Simulation summary

Crystal & Case & Theory & Remark & Stable defect charge at EF − EV = 0, with EV that of Ge [e] & Stable charge state at the Ge CBM [e] \\
\hline
a Ge dangling bond (backed by three Ge) near the interface of GeO2 on Ge(110) & 0.9 Å into the Ge from interface 1 & HSE06 & one site in one model; shallow levels aren't counted & 0.00 & -1 \\
a Ge vacancy near the interface of Al2O3 on Ge(001) & 0.6 Å into the Ge from interface 1, the upper (001) face of Ge against Al2O3, at a site bonded to 2 Ge + 2 O & TASK & one site in one model; shallow levels aren't counted; the defect moves or rebonds away from this site; includes a wider rearrangement of the stack; the carrier is trapped on other atoms nearby; its rebonding leaves an atom further out short of a bond & -1 & -4 \\